Simulation summary

- Rb2SrP2O7 (space group C2/c), electrons: r²SCAN with spin–orbit coupling thermopower S with 1e+18 carriers/cm³ at 900 K -544 μV/K, thermopower S with 1e+19 carriers/cm³ at 900 K -347 μV/K, thermopower S with 1e+20 carriers/cm³ at 900 K -161 μV/K
- Y4C3 (space group I-43d): r2SCAN dimensionless Fröhlich coupling strength for electrons 0.665, electron polaron binding energy 28 meV, electron polaron effective mass 0.34 m_0, αh 0.604, hole-polaron binding energy Eb 25 meV, hole effective mass including the polaron correction 0.29 m_0
- La3Al5O12 (space group Ia-3d): r2SCAN (remark: without LO-TO splitting) highest-frequency Γ mode without LO–TO splitting 804 cm⁻¹
- CaLaNS (space group R3m): r2SCAN (remark: without LO-TO splitting) highest-frequency Γ mode without LO–TO splitting 399 cm⁻¹
- BaIn(BO3)F2 (space group P63/m), at a temperature of 300 K: r2SCAN 50% quantile of the κL-weighted phonon frequency distribution for a 100 nm grain size 65 cm⁻¹, 90% quantile of the κL-weighted phonon frequency distribution for a 100 nm grain size 324 cm⁻¹
- B33 ZrNi (space group Cmcm): r2SCAN intraband plasma frequency Ωp 3.7 eV, r.m.s. band velocity at the Fermi level 0.43 ×10⁶ m/s, total DOS at the Fermi level (both spins) 0.47 per eV per atom, transport e-ph coupling strength (λtr) 0.30, phonon energy ħω where cumulative λtr(ω) reaches λtr/2 16 meV, median phonon energy weighted by contribution to the resistivity at 77 K 12 meV
- Ni2Ga3 (space group P-3m1): r2SCAN (remark: without LO-TO splitting) highest-frequency Γ mode without LO–TO splitting 275 cm⁻¹
- BeSe (space group P-3m1): r²SCAN+rVV10 and r²SCAN αh 0.557, hole-polaron binding energy Eb 39 meV, hole effective mass including the polaron correction 1.1 m_0, effective longitudinal optical phonon frequency 69 meV